First-principles data

ZrVB4 (space group P6/mmm), Hf_Zr, 1-in-4 replacement / OFR2 / reflectance R at λ = 589 nm: 51.79 % / index of refraction at 589 nm: 2.725 / k (589 nm): 2.955 / index of refraction at 193 nm: 2.219 / k (193 nm): 1.696
ordered SnSTe0.5Se0.5 (space group Pmc21) / DFT (r2SCAN) / reflectance R at λ = 589 nm: 32.37 % / index of refraction at 589 nm: 3.449 / k (589 nm): 0.777 / index of refraction at 193 nm: 1.686 / k (193 nm): 2.539
Co6HfSi4 (space group P-6m2) / DFT (PBEsol) / reflectance R at λ = 589 nm: 49.98 % / index of refraction at 589 nm: 2.772 / k (589 nm): 2.817 / index of refraction at 193 nm: 2.217 / k (193 nm): 2.218
PdCoNiAuIn6 (space group Pm) / DFT (PBEsol) / reflectance R at λ = 589 nm: 58.65 % / index of refraction at 589 nm: 3.549 / k (589 nm): 3.693 / index of refraction at 193 nm: 0.936 / k (193 nm): 2.025